{"compound": "C10H10Br4N2Pt", "space_group": "C2/m", "system": "with the lattice vectors of C10H10Cl4N2Pt", "method": "rVV10", "remark": "doubtful", "hole conductivity effective mass (directional harmonic mean) [m0]": 1.908}